Computed values

tetragonal VGeBi (I4mm) by r2SCAN => lowest optical phonon at the zone centre (negative if imaginary) 60.05 cm⁻¹